DFT results

| Compound | System | Method | Remark | Result |
|---|---|---|---|---|
| amorphous HfO2 with 6.7 OH per nm² | reaction Hf(NMe2)4 → HfC8H24N4(H)* (in which the surface's O-H bond parts, with what it took from the surface in brackets; Hf(NMe2)4 = tetrakis(dimethylamido)hafnium) at a full inhibitor layer of methanesulfonic acid (bound by MeSO3H + OH* → CH3SO3* + H2O; 4.2 per nm²), less one molecule per cell,, 1.19 nm² cell, gas at 10 Pa | transition-state theory on optB88-vdW//r²SCAN+rVV10 | not checked against measurements; one patch of a glass that a learned potential made; the product can fall back, so it assumes a further step that takes 1 s; the reference layer relaxed to a lower form; with estimated vibrations | log10 of the net rate per site in s⁻¹, ignoring competing reactions (150 °C) -7.6; log10 of the net rate per site in s⁻¹, ignoring competing reactions (250 °C) -10.1; log10 of the net rate per site in s⁻¹, ignoring competing reactions (350 °C) -11.8 |
| bare W(110) | reaction MoOCl4 → MoOCl3* + Cl* at a full inhibitor layer of butylphosphonic acid (bound by BuPO3H2 → PC4H10O3* + ½ H2; 5.4 per nm²), 1.48 nm² cell, gas at 10 Pa | transition-state theory on rev-vdW-DF2//r²SCAN+rVV10 | not checked against measurements; each molecule is taken to wait as the bound ion; from a constrained structure, not a true saddle; includes a rearrangement of the surface; the adsorbed precursor is ionized, so this holds only at about one per cell; the inhibitors move aside, over an unknown barrier; the product can fall back, so it assumes a further step that takes 1 s; the top may be a constrained point on the way into the layer; with estimated vibrations | log10 of the net rate per site in s⁻¹, ignoring competing reactions (250 °C) -10.6; log10 of the net rate per site in s⁻¹, ignoring competing reactions (400 °C) -8.6; log10 of the net rate per site in s⁻¹, ignoring competing reactions (550 °C) -8.7 |
| amorphous SiO2 with 4.1 OH per nm² | reaction O-H* + HfCp(NMe2)3 → O-Hf(C5H5)(NMe2)2* + HNMe2 (HfCp(NMe2)3 = (cyclopentadienyl)tris(dimethylamido)hafnium) at a full inhibitor layer of trimethoxy(phenyl)silane (bound by SiPh(OMe)3 + H* → SiC8H11O2* + CH4O; 2.1 per nm²), 1.45 nm² cell, gas at 10 Pa | transition-state theory on HSE06-D3(BJ)//r²SCAN+rVV10 | not checked against measurements; an unconfirmed saddle; one patch of a glass that a learned potential made; the slab has a lower form; with estimated vibrations | log10 of the net rate per site in s⁻¹, ignoring competing reactions (150 °C) -13.6; log10 of the net rate per site in s⁻¹, ignoring competing reactions (250 °C) -12.2; log10 of the net rate per site in s⁻¹, ignoring competing reactions (350 °C) -11.3 |
| clean (111) surface of copper | reaction [Cl]* + Hf(NMe2)4 → NMe2* + [Cl]Hf(NMe2)3 (Hf(NMe2)4 = tetrakis(dimethylamido)hafnium) at a full inhibitor layer of trichloro(propyl)silane (bound by Si(nPr)Cl3 → SiC3H7Cl2* + Cl*; 2.0 per nm²), cell footprint 1.48 nm², gas pressure set to 10 Pa | transition-state theory on optB88-vdW//r²SCAN+rVV10 | not checked against measurements; from a constrained structure, not a true saddle; the separated products may be too high; with estimated vibrations | log10 of the net rate per site in s⁻¹, ignoring competing reactions (150 °C) -6.6; log10 of the net rate per site in s⁻¹, ignoring competing reactions (250 °C) -6.4; log10 of the net rate per site in s⁻¹, ignoring competing reactions (350 °C) -6.2 |
| clean (0001) surface of ruthenium | reaction FC6H4NH2 → C6H5FN* + H* (by N-H scission), cell footprint 1.01 nm², gas pressure set to 10 Pa | transition-state theory on optB88-vdW//r²SCAN+rVV10 | r2SCAN+rVV10 missed its lab check on sticking probabilities; assumes that the H is carried off; with estimated vibrations | log10 of the net rate per site in s⁻¹, ignoring competing reactions (150 °C) 3.5; log10 of the net rate per site in s⁻¹, ignoring competing reactions (250 °C) 4.3; log10 of the net rate per site in s⁻¹, ignoring competing reactions (350 °C) 4.3; log10 of the net rate per site in s⁻¹, ignoring competing reactions (450 °C) 4.3 |
| amorphous Ta2O5 film surface with an areal OH density of 4.7/nm² | reaction HfCp(OMe)3 → HfC8H14O3(H)* (in which the surface's O-H bond parts, with what it took from the surface in brackets; HfCp(OMe)3 = (cyclopentadienyl)trimethoxohafnium), cell footprint 1.27 nm², gas pressure set to 10 Pa | transition-state theory on r²SCAN+rVV10 | this method missed its lab check on sticking probabilities; from a constrained structure, not a true saddle; includes a rearrangement of the surface; one patch of a glass that a learned potential made; the product can fall back, so it assumes a further step that takes 1 s; the slab has a lower form; with estimated vibrations | log10 of the net rate per site in s⁻¹, ignoring competing reactions (150 °C) 0.8; log10 of the net rate per site in s⁻¹, ignoring competing reactions (250 °C) 0.8; log10 of the net rate per site in s⁻¹, ignoring competing reactions (350 °C) -1.6; log10 of the net rate per site in s⁻¹, ignoring competing reactions (450 °C) -4.1 |
| amorphous Al2O3 film surface with an areal OH density of 7.2/nm² | reaction MeSH → SMe* + H* (by S-H scission; MeSH = methanethiol), cell footprint 1.11 nm², gas pressure set to 10 Pa | transition-state theory on rev-vdW-DF2//r²SCAN+rVV10 | this method missed its lab check on sticking probabilities; one patch of a glass that a learned potential made; the product can fall back, so it assumes a further step that takes 1 s; the slab has a lower form; with estimated vibrations | log10 of the net rate per site in s⁻¹, ignoring competing reactions (150 °C) -9.0; log10 of the net rate per site in s⁻¹, ignoring competing reactions (250 °C) -9.6; log10 of the net rate per site in s⁻¹, ignoring competing reactions (350 °C) -10.0; log10 of the net rate per site in s⁻¹, ignoring competing reactions (450 °C) -10.3 |
| TiN (100), bare | reaction MoCp2H2 → MoH2(C5H5)* + C5H5* (MoCp2H2 = bis(cyclopentadienyl)dihydridomolybdenum) at a full inhibitor layer of butanethiol (bound by BuSH → C4H9S* + ½ H2; 5.6 per nm²), cell footprint 1.78 nm², gas pressure set to 10 Pa | transition-state theory on r²SCAN+rVV10 | not checked against measurements; from a constrained structure, not a true saddle; the final products' energy is unknown; the inhibitors move aside, over an unknown barrier; the reference layer relaxed to a lower form; with estimated vibrations | log10 of the net rate per site in s⁻¹, ignoring competing reactions (150 °C) -91.3; log10 of the net rate per site in s⁻¹, ignoring competing reactions (250 °C) -74.0; log10 of the net rate per site in s⁻¹, ignoring competing reactions (350 °C) -62.2 |
| clean (110) surface of molybdenum | reaction [C4H9O3P]H* + Hf(NMe2)4 → [C4H9O3P]Hf(NMe2)3* + HNMe2 (Hf(NMe2)4 = tetrakis(dimethylamido)hafnium) at a full inhibitor layer of butylphosphonic acid (bound by BuPO3H2 → PC4H10O3* + ½ H2; 5.9 per nm²), cell footprint 1.54 nm², gas pressure set to 10 Pa | transition-state theory on rev-vdW-DF2//r²SCAN+rVV10 | not checked against measurements; from a constrained structure, not a true saddle; the final products' energy is unknown; with estimated vibrations | log10 of the net rate per site in s⁻¹, ignoring competing reactions (150 °C) -68.2; log10 of the net rate per site in s⁻¹, ignoring competing reactions (250 °C) -56.4; log10 of the net rate per site in s⁻¹, ignoring competing reactions (350 °C) -48.3 |
| amorphous Si3N4, surface groups: 4.3 NH2/nm² + 4.3 NH/nm² | reaction [C5H7O2]* + HfCp2Cl2 → Cl* + [C5H7O2]Hf(C5H5)2Cl (HfCp2Cl2 = dichlorobis(cyclopentadienyl)hafnium) at a full inhibitor layer of acetylacetone (enol) (bound by Hacac + NH2* → C5H7O2* + NH3; 3.4 per nm²), less one molecule per cell,, cell footprint 1.16 nm², gas pressure set to 10 Pa | transition-state theory on ωB97M-V//r²SCAN+rVV10 | not checked against measurements; a higher saddle may lie on the way; a spectator ligand has slipped on or left its metal; from a constrained structure, not a true saddle; its edge-sharing tetrahedra may be unusually reactive; one patch of a glass that a learned potential made; the slab has a lower form; with estimated vibrations | log10 of the net rate per site in s⁻¹, ignoring competing reactions (150 °C) -34.3; log10 of the net rate per site in s⁻¹, ignoring competing reactions (250 °C) -28.2; log10 of the net rate per site in s⁻¹, ignoring competing reactions (350 °C) -24.1 |